Computed values

wurtzite GaAs (P63mc), +1.2% biaxial strain in the (0001) plane | GFN1-xTB (tight binding) | total energy per atom referenced to zero strain 2.603 meV per atom | average of the two in-plane principal stresses (tension taken as positive) 1.417 GPa
ordered PdGe0.5Si0.5 (P21), (100) biaxial strain, ε = +1.5% | DFT-PBEsol (remark: doubtful) | total energy per atom referenced to zero strain 2.919 meV per atom
NaAuC2N2 (R-3), +1% biaxial strain in the (0001) plane, other dimensions held | DFT-r2SCAN | total energy per atom referenced to zero strain 0.243 meV per atom | average of the two in-plane principal stresses (tension taken as positive) 0.424 GPa
Ga6Al2P7As (P3m1), (0001) biaxial strain, ε = +0.75% | PET-OMat-S (machine-learned potential) | total energy per atom referenced to zero strain 1.364 meV per atom | average of the two in-plane principal stresses (tension taken as positive) 1.337 GPa
TaWMo2Se8 (Pmm2), strained +1.12% in shear between [100] and [001] | DFT (LDA) | total energy per atom referenced to zero strain 0.583 meV per atom | stress in shear 0.822 GPa
Ag3Cu3SnSb (Pmm2), +2% biaxial strain in the (001) plane | PET-OMAD-S (machine-learned potential) | total energy per atom referenced to zero strain 4.466 meV per atom | average of the two in-plane principal stresses (tension taken as positive) 1.877 GPa
ordered Cd0.5Hg0.5Te (Pmc21), +3.6% [100] uniaxial strain | PET-OMAD-S (machine-learned potential) | total energy per atom referenced to zero strain 4.406 meV per atom | tension-positive uniaxial stress 1.149 GPa
In4Se3S, sheet, +2.4% biaxial strain in its plane | DFT-PBE | total energy per atom referenced to zero strain 7.666 meV per atom | mean in-plane stress (σ_xx + σ_yy)/2 (negative in compression) 1.403 N/m
LaFe2P2 (I4/mmm), (001) biaxial strain, ε = +1.6% | DFT-PBE (remark: doubtful) | total energy per atom referenced to zero strain 5.478 meV per atom
yuanjiangite (AuSn), strained +3% in shear between [0001] and [11-20] | PET-OMat-S (machine-learned potential) | total energy per atom referenced to zero strain 1.406 meV per atom | stress in shear 0.627 GPa
Bi8Te9 (R-3m), +1% biaxial strain in the (0001) plane | PET-OMAD-S+D3(BJ) (machine-learned potential) | total energy per atom referenced to zero strain 0.743 meV per atom | average of the two in-plane principal stresses (tension taken as positive) 0.373 GPa
PbSi3C2Ge2 (Cmm2), uniaxial [001] strain of -3%, laterally clamped | PET-MAD-S 1.6 (machine-learned potential) | total energy per atom referenced to zero strain 6.804 meV per atom | tension-positive uniaxial stress -4.451 GPa
MnSnO3 (R3c), (0001) biaxial strain, ε = -1.5% | rigid-ion Morse (force field) | total energy per atom referenced to zero strain 4.868 meV per atom | average of the two in-plane principal stresses (tension taken as positive) -4.463 GPa
ZrSiO4 (P63mc), (0001) biaxial strain, ε = +2% | SevenNet-0 (machine-learned potential) | total energy per atom referenced to zero strain 6.936 meV per atom | average of the two in-plane principal stresses (tension taken as positive) 2.365 GPa
In4Te2SeS (I-4m2), (001) biaxial strain, ε = +4.5% | PET-MAD-S 1.6 (machine-learned potential) | total energy per atom referenced to zero strain 23.17 meV per atom | average of the two in-plane principal stresses (tension taken as positive) 2.648 GPa
Li3FeN2 (Ibam), strained +5.4% in shear between [001] and [100] | MACE-MPA-0 (machine-learned potential) | total energy per atom referenced to zero strain 3.805 meV per atom | stress in shear 2.391 GPa
MgZn2O3 (P3m1), (10-10) biaxial strain, ε = +1.5% | PET-OMat-S (machine-learned potential) | total energy per atom referenced to zero strain 3.164 meV per atom | average of the two in-plane principal stresses (tension taken as positive) 2.759 GPa
Ta3Ga2 (P4/mbm), (110) biaxial strain, ε = -2% | PET-OMat-S (machine-learned potential) | total energy per atom referenced to zero strain 14.97 meV per atom | average of the two in-plane principal stresses (tension taken as positive) -7.389 GPa
InGaPAs (Pm), +1.2% biaxial strain in the (100) plane | optB88-vdW | total energy per atom referenced to zero strain 1.985 meV per atom | average of the two in-plane principal stresses (tension taken as positive) 1.007 GPa
Rb4GeS4 (P-43m), (001) biaxial strain, ε = -1.5% | DFT-PBEsol | total energy per atom referenced to zero strain 1.786 meV per atom | average of the two in-plane principal stresses (tension taken as positive) -0.583 GPa
ordered Cd0.25Zn0.75O (P3m1), +4.5% [0001] uniaxial strain | PET-OMAD-S+D3(BJ) (machine-learned potential) | total energy per atom referenced to zero strain 11.34 meV per atom | tension-positive uniaxial stress 6.915 GPa
HgZnPI (Pmm2), (001) biaxial strain, ε = -2% | PET-OMAD-S (machine-learned potential) | total energy per atom referenced to zero strain 5.487 meV per atom | average of the two in-plane principal stresses (tension taken as positive) -1.609 GPa
SiO2 (Cc), +3% [010] uniaxial strain | non-SCC DFTB (tight binding) | total energy per atom referenced to zero strain 1.450 meV per atom | tension-positive uniaxial stress 0.859 GPa
paraelectric hexagonal YMnO3 (P63/mmc), +1% biaxial strain in the (10-10) plane | DFT-PBE (remark: doubtful: the cells may differ in a second way, such as a distortion that only some of them made, so their differences needn't come from the stated change) | total energy per atom referenced to zero strain -2.166 meV per atom | average of the two in-plane principal stresses (tension taken as positive) 1.152 GPa
SnSi3C2Ge2 (Cm), (010) biaxial strain, ε = +0.5% | PET-OMAD-S (machine-learned potential) | total energy per atom referenced to zero strain 0.503 meV per atom | average of the two in-plane principal stresses (tension taken as positive) 0.972 GPa
InN, (0001)-plane biaxial strain: +3%, cell clamped out of plane | MACE-MPA-0 (machine-learned potential) | total energy per atom referenced to zero strain 23.11 meV per atom | average of the two in-plane principal stresses (tension taken as positive) 7.117 GPa
In2GaAlN4 (I-4), +1.5% shear strain between [100] and [001] | DFT-PBEsol | total energy per atom referenced to zero strain 1.076 meV per atom | stress in shear 1.765 GPa
ordered W0.5Mo0.5S2, 2D sheet, biaxial strain ε_∥ = +2% | DFT (LDA) | total energy per atom referenced to zero strain 11.87 meV per atom | mean in-plane stress (σ_xx + σ_yy)/2 (negative in compression) 3.445 N/m
Sc2InN3 (Immm), -3% [010] uniaxial strain | PET-OMAD-S+D3(BJ) (machine-learned potential) | total energy per atom referenced to zero strain 10.83 meV per atom | tension-positive uniaxial stress -10.66 GPa
Li6MgCl8 (Fm-3m), (110) biaxial strain, ε = -2.25% | DFT-r2SCAN | total energy per atom referenced to zero strain 4.253 meV per atom | average of the two in-plane principal stresses (tension taken as positive) -1.660 GPa
Co3Ni2Si10 (C2/m), +2.4% biaxial strain in the (001) plane | GFN1-xTB (tight binding) | total energy per atom referenced to zero strain 6.854 meV per atom | average of the two in-plane principal stresses (tension taken as positive) 3.104 GPa
TiNbGeSi3 (C2), uniaxial [100] strain of +1%, laterally clamped | DFT-PBE (remark: doubtful: it includes the strain energy of another functional's geometry) | total energy per atom referenced to zero strain -2.962 meV per atom